Calculated properties

LAK + Boltzmann transport with a constant relaxation time predicts that B2 BePd in Pm-3m, no. 221 (r2SCAN lattice parameters and atomic positions) (remark: the same calculation in r2SCAN missed its lab check on Hall coefficients for a constant mean free path; the lattice has imaginary phonons at 295 K in one or more functionals; the mean Hall coefficient's sign depends on the scattering that is assumed) has an ordinary weak-field Hall coefficient at 295 K (negative if electron-like) of 0.645 ×10⁻¹⁰ m³/C. DFT (LDA) gives anatase TiO2:Sc,Ta (2 Sc and 2 Ta at Ti sites, 8-formula-unit cell) (relaxed to zero stress, lowest-energy configuration sampled) (remark: the same calculation in r2SCAN+rVV10 missed its lab check; these methods wrongly put other TiO2 phases below rutile) an energy relative to the rutile phase of -25.8 meV per formula unit. CCSD(T)//ωB97X-D3(BJ) gives the reaction HOBr(g) + e⁻ → OH(g) + Br⁻(g) (remark: not checked against measurements) a thermochemical threshold energy at 0 K of -1.19 eV. ωB97M-V//ωB97X-D3(BJ) gives the gas-phase dissociative electron attachment e⁻ + Rh(Me-amd)(C2H4) → Rh(C2H4)⁻ + Me-amd (Me-amd: N,N'-dimethylacetamidinato) (remark: not checked against measurements; spin-contaminated) a thermochemical threshold energy at 0 K of 2.75 eV. PBEsol + Boltzmann transport with a constant relaxation time gives InLa2Si2 in Pbam, no. 55 (after r2SCAN structural relaxation, unit cell with c < a < b) (remark: the same calculation in r2SCAN missed its lab check on Hall coefficients for a constant mean free path; a component's sign depends on the scattering that is assumed; so anisotropic that a polycrystal's value can lie far from the mean) an ordinary weak-field Hall coefficient at 295 K (negative if electron-like) (field along a) of -1.88 ×10⁻¹⁰ m³/C, an ordinary weak-field Hall coefficient at 295 K (negative if electron-like) (field along b) of 5.96 ×10⁻¹⁰ m³/C, an ordinary weak-field Hall coefficient at 295 K (negative if electron-like) (field along c) of 24.7 ×10⁻¹⁰ m³/C and an ordinary weak-field Hall coefficient at 295 K (negative if electron-like) (averaged over directions) of 9.60 ×10⁻¹⁰ m³/C. r2SCAN ΔSCF predicts that a gallium antisite on the zinc site paired with a zinc antisite on the gallium site in GaInO4Zn in P2/m, no. 10 (Ga and Zn ordered in rows, charge 0, atom: O with 3 Ga at 1.92 to 1.94 Å and 1 Zn at 2.45 Å, 1.9 Å from the defect) (remark: such values missed their lab check) has a core-level O 1s binding-energy shift (relative to the same site in the perfect crystal) of 0.39 eV, a core-level O 1s binding-energy shift (relative to the mean over O's sites in the perfect crystal) of 0.65 eV, an initial-state part of the O 1s shift (relative to the same site in the perfect crystal) of 0.37 eV and a final-state (screening) part of the O 1s shift (relative to the same site in the perfect crystal) of 0.02 eV. DFT-r2SCAN gives N on O's site with added H near the interface of amorphous HfO2 on amorphous In3GaZn2O8 (6.4 Å into the amorphous In3GaZn2O8 from interface 1) (remark: one site in one model; includes a wider rearrangement of the stack; the passivant doesn't stay bonded at the defect; not checked against measurements) a binding energy (positive if bound) relative to a free H atom (charge +3 before and after) of 3.98 eV, a binding energy (positive if bound) relative to a free H atom (charge +1 before and after) of 3.95 eV, a binding energy (positive if bound) relative to a free H atom (Fermi level at the VBM of amorphous In3GaZn2O8) of 4.58 eV and a binding energy (positive if bound) relative to a free H atom (Fermi level at mid-gap of amorphous In3GaZn2O8) of 3.74 eV. rev-vdW-DF2//r2SCAN+rVV10 gives the reaction MoO2Cl2 → MoO2Cl* + Cl* at a full inhibitor layer of butanoic acid (bound by nPrCOOH → C4H7O* + O* + ½ H2; 3.9 per nm²), less one molecule per cell, on clean Mo(110) (A = 1.54 nm² per cell) (remark: not checked against measurements) a reaction energy (from the separated reactants to the adsorbed products) of -2.01 eV. DFT-r2SCAN gives Ga0.75Sc0.25N, layered hexagonal, buckling suppressed by constraint, Gd dopant on 8.33% of cation sites (stress-free, Ga32Sc12Gd4N48 SQS supercell, one configuration) (remark: not checked against measurements) a lattice constant a of 3.480 Å and a lattice constant c of 4.655 Å. optB88-vdW//rev-vdW-DF2 gives the migration of the cyclo[CCHCHCHCH] ligand from Ir(cyclo[CCHCHCHCH])(cod)* onto the Ir(211) surface, leaving Ir(cod)* (cod: 1,5-cyclooctadiene) (remark: the same calculation in rev-vdW-DF2 missed its lab check; no saddle, and the path may rise further) an energy of the proposed path's top above the adsorbed reactant of 0.60 eV. ωB97M-V//ωB97X-D3(BJ) predicts that the gas-phase dissociative electron attachment e⁻ + BH(NMe2) → BH⁻ + NMe2 (remark: not checked against measurements) has a thermochemical threshold energy at 0 K of 4.44 eV. PBE0-D3(BJ)/SMD//B3LYP-D4 with 12 explicit outer waters gives the aqueous equilibrium [GaCl4]⁻ + Cl⁻ ⇌ [GaCl5]²⁻ (remark: the same calculation in ωB97M-V/SMD missed its lab check; the method's mean absolute error on like measurements is 2.2 log units; a species often fell apart among outer waters) a log10 of the binding constant at 25 °C of -6.8. DD-r2SCAN predicts that aluminum substituting for silicon in sinoite (N2OSi2) (μ_tot(q = 0) = 1 μB, μ_tot(q = -1) = 0 μB) has a transition level above valence band (0/-1) of 1.65 eV and a transition level below conduction band (0/-1) of 6.40 eV. harmonic transition-state theory on r2SCAN+rVV10//rev-vdW-DF2 gives the surface reaction H2O(ads) + F(ads) → HF(ads) + OH(ads) on Rh(111) (remark: the same calculation in rev-vdW-DF2 missed its lab check on barriers; the slab's lower magnetic state isn't used) a log10 of the backward rate constant in s⁻¹ (300 °C, per site at unit coverages) of 12.7. DFT (LDA) gives HfO2:Sr (3.12 cat%) in the monoclinic P21/c phase with compensating V_O on 1.56% of sites (epitaxially strained to the (001) plane of the polar phase at 0% biaxial strain, in its own lowest-energy orientation, single Hf31SrO63 SQS) (remark: not checked against measurements) a mean static permittivity (at fixed strain) of 17.5, a static permittivity normal to the film (at fixed strain, with its long axis along the film's normal and its twofold axis in the film's plane) of 14.7, a mean optical permittivity of 4.95, a lowest principal static permittivity (at fixed strain) of 14.4, a middle principal static permittivity (at fixed strain) of 18.7 and a highest principal static permittivity (at fixed strain) of 19.3. DFT (LDA) gives oxygen-deficient Ca-doped rutile TiO2 (2 Ti-site Ca and 2 O vacancies in 8 f.u.) (lowest arrangement found, stress-free, space group Amm2, the ideal rutile cell's axes a ≤ b, single domain at 0 K and fixed strain) (remark: the same calculation in r2SCAN+rVV10 missed its lab check; the rutile cell is probably only metastable; the rutile cell is partly reconstructed; its symmetry isn't settled; undoped rutile TiO2 comes out much too soft) a mean static permittivity of 21.5, a static permittivity along a of 19.2, a static permittivity along b of 19.2 and a static permittivity along c of 26.0.